DFT results

According to r2SCAN, melt-quenched amorphous Fe45Co21B19Mo15 (remark: a learned potential made the glass) has a material density of 8.093 g/cm^3, an average coordination number Z of 12.2, an average nearest-neighbor bond length of 2.508 Å and a per-atom formation energy of 0.0838 eV per atom.
According to r²SCAN+rVV10, glassy TiO2-ZrO2 (molar ratio 88:12) (remark: a learned potential made the glass) has a material density of 4.102 g/cm^3, a modulus of elasticity of 133 GPa, an avg. CN of cations of 5.77, an average nearest-neighbor bond length of 1.972 Å and a per-atom formation energy of -3.34 eV per atom.
According to r²SCAN+rVV10, glassy Si0.73Al0.27O0.69N0.78 (remark: a learned potential made the glass) has a material density of 2.881 g/cm^3, a modulus of elasticity of 177 GPa, an avg. CN of cations of 4.10, an average nearest-neighbor bond length of 1.743 Å and a per-atom formation energy of -1.95 eV per atom.
According to r²SCAN+rVV10, glassy In2O3-MgO-WO3 (molar ratio 52.7:39.7:7.6) (remark: a learned potential made the glass) has a material density of 6.259 g/cm^3, a modulus of elasticity of 110 GPa, an avg. CN of cations of 5.43, an average nearest-neighbor bond length of 2.114 Å and a per-atom formation energy of -2.05 eV per atom.
At the r²SCAN+rVV10 level, glassy Se49Te29As17Ge5 (remark: a learned potential made the glass) shows a material density of 4.862 g/cm^3, a modulus of elasticity of 17.1 GPa, an average coordination number Z of 2.30, an average nearest-neighbor bond length of 2.514 Å and a per-atom formation energy of 0.00305 eV per atom.
At the r²SCAN+rVV10 level, glassy HfO2-Sc2O3 (molar ratio 74.2:25.8) (remark: a learned potential made the glass) shows a material density of 7.445 g/cm^3, a modulus of elasticity of 147 GPa, an avg. CN of cations of 6.29, an average nearest-neighbor bond length of 2.112 Å and a per-atom formation energy of -3.76 eV per atom.
At the r²SCAN+rVV10 level, glassy Al2O3-HfO2-Y2O3 (molar ratio 36:52.9:11) (remark: a learned potential made the glass) shows a material density of 6.057 g/cm^3, a modulus of elasticity of 139 GPa, an avg. CN of cations of 5.43, an average nearest-neighbor bond length of 2.020 Å and a per-atom formation energy of -3.51 eV per atom.
At the r²SCAN+rVV10 level, glassy S54Si46 (remark: a learned potential made the glass) shows a material density of 1.900 g/cm^3, a modulus of elasticity of 27.0 GPa, an average coordination number Z of 2.92, an average nearest-neighbor bond length of 2.200 Å and a per-atom formation energy of -0.453 eV per atom.
According to r²SCAN+rVV10, glassy HfO2-ZrO2-SiO2 (molar ratio 60:28:12) (remark: a learned potential made the glass) has a material density of 7.627 g/cm^3, a modulus of elasticity of 143 GPa, an avg. CN of cations of 6.18, an average nearest-neighbor bond length of 2.077 Å and a per-atom formation energy of -3.61 eV per atom.
According to r²SCAN+rVV10, amorphous Si22Te78 (remark: a learned potential made the glass) has a material density of 4.830 g/cm^3, a modulus of elasticity of 16.4 GPa, an average coordination number Z of 2.51, an average nearest-neighbor bond length of 2.619 Å and a per-atom formation energy of 0.0488 eV per atom.
According to r²SCAN+rVV10, glassy TiO2-Ta2O5 (molar ratio 88.9:11.1) (remark: a learned potential made the glass) has a material density of 4.924 g/cm^3, a modulus of elasticity of 115 GPa, an avg. CN of cations of 5.64, an average nearest-neighbor bond length of 1.941 Å and a per-atom formation energy of -3.23 eV per atom.
At the r²SCAN+rVV10 level, glassy HfO2-La2O3-ZrO2 (molar ratio 69.9:22.7:7.4) (remark: a learned potential made the glass) shows a material density of 7.865 g/cm^3, a modulus of elasticity of 116 GPa, an avg. CN of cations of 6.55, an average nearest-neighbor bond length of 2.263 Å and a per-atom formation energy of -3.76 eV per atom.
According to r²SCAN+rVV10, glassy Hf0.67Zr0.33O0.84N0.77 (remark: a learned potential made the glass) has a material density of 8.655 g/cm^3, a modulus of elasticity of 169 GPa, an avg. CN of cations of 5.99, an average nearest-neighbor bond length of 2.149 Å and a per-atom formation energy of -2.72 eV per atom.
According to r²SCAN+rVV10, glassy Se77Ge15Te8 (remark: a learned potential made the glass) has a material density of 4.372 g/cm^3, a modulus of elasticity of 14.4 GPa, an average coordination number Z of 2.33, an average nearest-neighbor bond length of 2.407 Å and a per-atom formation energy of -0.0443 eV per atom.
According to r²SCAN+rVV10, amorphous Al57Y33Hf10 oxide (remark: a learned potential made the glass) has a material density of 4.625 g/cm^3, a modulus of elasticity of 137 GPa, an avg. CN of cations of 5.29, an average nearest-neighbor bond length of 2.040 Å and a per-atom formation energy of -3.50 eV per atom.
According to r²SCAN+rVV10, glassy As33Sb31S26Se10 (remark: a learned potential made the glass) has a material density of 4.673 g/cm^3, a modulus of elasticity of 21.0 GPa, an average coordination number Z of 2.70, an average nearest-neighbor bond length of 2.554 Å and a per-atom formation energy of -0.0456 eV per atom.
At the r²SCAN+rVV10 level, glassy Al2O3-ZrO2-Lu2O3 (molar ratio 46.5:45:8.5) (remark: a learned potential made the glass) shows a material density of 4.720 g/cm^3, a modulus of elasticity of 142 GPa, an avg. CN of cations of 5.28, an average nearest-neighbor bond length of 1.976 Å and a per-atom formation energy of -3.42 eV per atom.
According to r2SCAN, melt-quenched amorphous Co63Fe27Nb10 (remark: a learned potential made the glass) has a material density of 8.549 g/cm^3, an average coordination number Z of 12.7, an average nearest-neighbor bond length of 2.580 Å and a per-atom formation energy of 0.0720 eV per atom.
At the r²SCAN+rVV10 level, glassy In2O3-ZnO-SiO2-SnO2 (molar ratio 37:46.6:8.2:8.2) (remark: a learned potential made the glass) shows a material density of 6.213 g/cm^3, a modulus of elasticity of 99.4 GPa, an avg. CN of cations of 5.04, an average nearest-neighbor bond length of 2.076 Å and a per-atom formation energy of -1.80 eV per atom.
At the r²SCAN+rVV10 level, glassy Al2O3-HfO2 (molar ratio 68.1:31.9) (remark: a learned potential made the glass) shows a material density of 4.721 g/cm^3, a modulus of elasticity of 162 GPa, an avg. CN of cations of 4.99, an average nearest-neighbor bond length of 1.885 Å and a per-atom formation energy of -3.34 eV per atom.
At the r²SCAN+rVV10 level, glassy In2O3-SnO2-ZnO (29.7 mol% ZnO and 29 mol% In2O3, balance SnO2) (remark: a learned potential made the glass) shows a material density of 6.518 g/cm^3, a modulus of elasticity of 106 GPa, an avg. CN of cations of 5.35, an average nearest-neighbor bond length of 2.094 Å and a per-atom formation energy of -1.73 eV per atom.
At the r2SCAN level, amorphous Ti47Zr27Ni26 (remark: a learned potential made the glass) shows a material density of 6.103 g/cm^3, an average coordination number Z of 12.3, an average nearest-neighbor bond length of 2.887 Å and a per-atom formation energy of -0.107 eV per atom.
According to r2SCAN, melt-quenched amorphous Co66B22W12 (remark: a learned potential made the glass) has a material density of 10.30 g/cm^3, an average coordination number Z of 12.2, an average nearest-neighbor bond length of 2.440 Å and a per-atom formation energy of 0.0754 eV per atom.
According to r²SCAN+rVV10, glassy Zr0.77Al0.23O1.39N0.33 (remark: a learned potential made the glass) has a material density of 5.176 g/cm^3, a modulus of elasticity of 155 GPa, an avg. CN of cations of 5.94, an average nearest-neighbor bond length of 2.095 Å and a per-atom formation energy of -3.15 eV per atom.
At the r2SCAN level, melt-quenched amorphous Ni58Fe25Al9Zr8 (remark: a learned potential made the glass) shows a material density of 7.868 g/cm^3, an average coordination number Z of 12.3, an average nearest-neighbor bond length of 2.579 Å and a per-atom formation energy of -0.135 eV per atom.
According to r²SCAN+rVV10, amorphous Al53Ba35Mg12 oxide (remark: a learned potential made the glass) has a material density of 4.036 g/cm^3, a modulus of elasticity of 68.9 GPa, an avg. CN of cations of 5.10, an average nearest-neighbor bond length of 2.274 Å and a per-atom formation energy of -3.17 eV per atom.
According to r2SCAN, melt-quenched amorphous Fe70B24Co6 (remark: a learned potential made the glass) has a material density of 7.339 g/cm^3, an average coordination number Z of 12.1, an average nearest-neighbor bond length of 2.445 Å and a per-atom formation energy of -0.00116 eV per atom.
According to r²SCAN+rVV10, amorphous Ta82Al18 oxide (remark: a learned potential made the glass) has a material density of 7.015 g/cm^3, a modulus of elasticity of 92.2 GPa, an avg. CN of cations of 5.42, an average nearest-neighbor bond length of 1.934 Å and a per-atom formation energy of -3.04 eV per atom.
At the r²SCAN+rVV10 level, glassy Ge50Te45Ag5 (remark: a learned potential made the glass) shows a material density of 5.670 g/cm^3, a modulus of elasticity of 33.8 GPa, an average coordination number Z of 3.34, an average nearest-neighbor bond length of 2.695 Å and a per-atom formation energy of 0.0857 eV per atom.
At the a learned potential level, glassy As41Se41Ge18 shows a mass density ρm of 4.353 g/cm^3, a number density (ρN) of 34.41 atoms/nm³ and a MCN of 2.788.
At the r²SCAN+rVV10 level, glassy HfO2-Al2O3 (molar ratio 88.9:11.1) (remark: a learned potential made the glass) shows a material density of 8.517 g/cm^3, a modulus of elasticity of 156 GPa, an avg. CN of cations of 6.11, an average nearest-neighbor bond length of 2.062 Å and a per-atom formation energy of -3.63 eV per atom.
At the r²SCAN+rVV10 level, glassy Se85Ga15 (remark: a learned potential made the glass) shows a material density of 4.398 g/cm^3, a modulus of elasticity of 17.4 GPa, an average coordination number Z of 2.42, an average nearest-neighbor bond length of 2.394 Å and a per-atom formation energy of -0.153 eV per atom.